[r2SCAN+rVV10] TbHg(110) on top of cubic TaN(100): work of separation = 2.29 J m-2, shortest nearest-neighbour distance across the interface = 2.39 Å, contact potential difference Φ(TbHg) − Φ(TaN) = 0.731 eV
[r2SCAN+rVV10] PrCd(100) on top of δ-NbN(100): work of separation = 1.90 J m-2, shortest nearest-neighbour distance across the interface = 2.50 Å, contact potential difference Φ(PrCd) − Φ(NbN) = -0.295 eV
[r2SCAN+rVV10] Zr2Si(101) on top of ZnGa2Se4(100) (remark: this method failed a lab check: work of separation): work of separation = 2.19 J m-2
[r2SCAN+rVV10] SrP(10-10) on top of Ba2SnO4(001): work of separation = 0.707 J m-2, shortest nearest-neighbour distance across the interface = 2.50 Å, dipole-induced potential shift at the interface = 1.39 eV
[r2SCAN+rVV10] P-6m2 ZrTe(10-11) on Fm-3m CoSi2(110), fit 3: work of separation = 2.82 J m-2, shortest nearest-neighbour distance across the interface = 2.60 Å, contact potential difference Φ(ZrTe) − Φ(CoSi2) = -1.71 eV
[r2SCAN+rVV10] trigonal Si3N4(10-10) on top of AgCoO2(10-14): work of separation = 2.49 J m-2, shortest nearest-neighbour distance across the interface = 1.64 Å, dipole-induced potential shift at the interface = -0.0291 eV
[r2SCAN+rVV10] SrMg2Sb2(10-11) on top of Te2SO7(010): work of separation = 0.288 J m-2, shortest nearest-neighbour distance across the interface = 2.05 Å, dipole-induced potential shift at the interface = -0.812 eV
[r2SCAN+rVV10] TmOI(001) on top of Cu2ZnSnS4(100): work of separation = 0.192 J m-2
[r2SCAN+rVV10] HoTe(100) on top of Cu(100), lattice match 4: work of separation = 1.90 J m-2, shortest nearest-neighbour distance across the interface = 2.61 Å, contact potential difference Φ(HoTe) − Φ(Cu) = -1.67 eV
[r2SCAN+rVV10] F-43m ZnS(110) on Pnnm RuAs2(010), fit 3: work of separation = 0.452 J m-2, shortest nearest-neighbour distance across the interface = 2.27 Å, dipole-induced potential shift at the interface = -0.121 eV
[r2SCAN+rVV10] YCuO2(10-10) on top of NaYS2(0001): work of separation = 0.388 J m-2, shortest nearest-neighbour distance across the interface = 2.20 Å, dipole-induced potential shift at the interface = 1.05 eV
[r2SCAN+rVV10] P-3m1 La2O3(01-11) on I-42d AgAlTe2(110): work of separation = 1.00 J m-2, shortest nearest-neighbour distance across the interface = 1.74 Å, dipole-induced potential shift at the interface = -1.80 eV
[r2SCAN+rVV10] Bi2GeTe4(0001) on top of CuAlTe2(110): work of separation = 0.158 J m-2, shortest nearest-neighbour distance across the interface = 3.07 Å, dipole-induced potential shift at the interface = -0.372 eV
[r2SCAN+rVV10] CaCd2Sb2(10-11) on top of AlSb(110): work of separation = 0.425 J m-2, shortest nearest-neighbour distance across the interface = 2.58 Å, dipole-induced potential shift at the interface = -0.852 eV
[r2SCAN+rVV10] RhTe(10-11) on top of MoP(10-11): work of separation = 2.24 J m-2, shortest nearest-neighbour distance across the interface = 2.22 Å, contact potential difference Φ(RhTe) − Φ(MoP) = 0.265 eV
[r2SCAN+rVV10] TiO2(101) [I4_1/amd] on top of PbSe(110): work of separation = 0.400 J m-2, shortest nearest-neighbour distance across the interface = 2.53 Å, dipole-induced potential shift at the interface = 0.529 eV